Calculated properties

Q: What does r²SCAN on HSE06 geometries give for an interstitial gold atom (Au_i) in wurtzite gallium nitride (net charge +2, electron spin 1/2, roughly Cs local symmetry)?
A: The net spin on all the Au atoms is 0.11 electrons, the net spin on all the Ga atoms is -0.01 electrons and the net spin on all the N atoms is 0.91 electrons.

Task: estimate the DD-PBE0 on HSE06 geometries result for Au on Si's site next to Ge on Si's site in diamond cubic Si (Fd-3m) (charge 0, spin 3/2, about C3v symmetry) (remark: the ground state is unsure).
Answer: net spin on all the Au atoms 0.50 electrons, net spin on all the Ge atoms 0.28 electrons and net spin on all the Si atoms 2.23 electrons